Computed values

MgHfO<sub>3</sub> (magnesium hafnate) (space group R3c) / r2SCAN / cohesive energy with spin-orbit coupling: 6.69 eV/atom
OsLa<sub>2</sub>NaO<sub>6</sub> (space group P2<sub>1</sub>/c) / r2SCAN / cohesive energy with spin-orbit coupling: 6.02 eV/atom
Mg6HfO8 (space group Fm-3m) / r2SCAN / cohesive energy with spin-orbit coupling: 5.62 eV/atom
HfSi<sub>2</sub>O<sub>6</sub> (space group C2/c) / r2SCAN / cohesive energy with spin-orbit coupling: 6.85 eV/atom